DFT results

DD-RSH-CAM run on monoclinic ScAl₇N₈ in Cm, Ta dopant on a Sc site (Ta_Sc), an ordered alloy (remark: spin-orbit coupling matters here, and is left out; less sure for a partly filled d or f shell) finished: transition level above valence band (+2/+1) = 4.15 eV, transition level below conduction band (+2/+1) = 1.86 eV, transition level above valence band (+1/0) = 4.77 eV, transition level below conduction band (+1/0) = 1.24 eV, transition level above valence band (0/-1) = 5.73 eV, transition level below conduction band (0/-1) = 0.28 eV
r²SCAN with HSE06 band edges run on alpha-trisilicon tetranitride, Nb dopant on a Si site (Nb_Si), on the 6c site with 4 N neighbours at a mean 1.74 Å (remark: less sure for a partly filled d or f shell; the host's gap may be too narrow; this method missed its lab check) finished: transition level above valence band (+1/0) = 3.09 eV, transition level below conduction band (+1/0) = 3.04 eV, transition level above valence band (0/-1) = 4.11 eV, transition level below conduction band (0/-1) = 2.02 eV
r²SCAN+rVV10 + spin-orbit coupling run on Ta_W+V_S defect complex in free-standing 2H-WS₂ single layer (remark: a carrier spreads over the cell; such values missed their lab check) finished: transition level above valence band (0/-1) = 0.42 eV, transition level below conduction band (0/-1) = 1.29 eV, transition level relative to the vacuum level (0/-1) = -5.30 eV
G0W0@r²SCAN + r²SCAN relaxation energies run on B-Ta2O5 in C2/c, Ge on Ta's site (remark: a charge may not be stable; the host's gap is unsure; the carriers probably lie mostly on the host's atoms; not converged with the cell's size; not checked against measurements) finished: transition level above valence band (0/-1) = 0.60 eV
HISS run on monoclinic gallia, As dopant on an O site (As_O), on the O site with 3 Ga neighbours at a mean 1.87 Å, net spin 0 μB at charge +1 and 1 μB at charge 0, in a metastable form at charge 0 (remark: one charge is never the lowest (negative U); this method missed its lab check) finished: transition level above valence band (+1/0) = 4.36 eV, transition level below conduction band (+1/0) = 1.03 eV
HISS run on alpha-aluminium oxide, Rh at an interstitial site (Rhᵢ), net spin 0 μB at charge -1 and 1 μB at charge -2 (remark: the same atoms are lower as another defect; this method missed its lab check) finished: transition level above valence band (-1/-2) = 8.51 eV, transition level below conduction band (-1/-2) = 0.93 eV
r²SCAN with HSE06 band edges run on diamond-cubic germanium, Na substitutional (Na_Ge) (remark: an unsure finite-size correction; spin-orbit coupling matters here, and is left out; a charge may not be stable; this method missed its lab check) finished: transition level above valence band (-1/-3) = 0.60 eV, transition level below conduction band (-1/-3) = 0.16 eV
DD-RSH-CAM run on monoclinic As2Se3 in P21/c, interstitial Cu (remark: a lower state may be missing; less sure for a partly filled d or f shell; a charge may not be stable; this method missed its lab check) finished: transition level above valence band (+2/+1) = 0.27 eV, transition level below conduction band (+2/+1) = 1.92 eV
r²SCAN+rVV10 with HSE06 band edges run on 2H-WSe2 in P63/mmc, Ba on W's site (remark: not converged with the cell's size) finished: transition level above valence band (0/-1) = 0.47 eV, transition level below conduction band (0/-1) = 1.04 eV
r²SCAN+rVV10 + spin-orbit coupling run on Sn substituting for S in free-standing monolayer 1T-HfS₂ (remark: a shallow level, mostly set by the cell's size; depends on the cell's size; such values missed their lab check) finished: transition level above valence band (+2/+1) = 0.98 eV, transition level below conduction band (+2/+1) = 0.58 eV, transition level relative to the vacuum level (+2/+1) = -5.66 eV
DD-RSH-CAM run on InAl7N8 in Cm, Fe on In's site, an ordered alloy (remark: less sure for a partly filled d or f shell; this method missed its lab check) finished: transition level above valence band (+1/0) = 0.45 eV, transition level below conduction band (+1/0) = 4.78 eV, transition level above valence band (0/-1) = 4.13 eV, transition level below conduction band (0/-1) = 1.10 eV
DD-RSH-CAM run on 4H-SiC, Er on C's site, on the 2a site with 4 Si neighbours at a mean 1.89 Å (remark: this method missed its lab check; 4f levels left out) finished: transition level above valence band (+4/+3) = 0.65 eV, transition level below conduction band (+4/+3) = 2.69 eV, transition level above valence band (+3/+2) = 1.34 eV, transition level below conduction band (+3/+2) = 2.00 eV, transition level above valence band (+2/+1) = 2.06 eV, transition level below conduction band (+2/+1) = 1.28 eV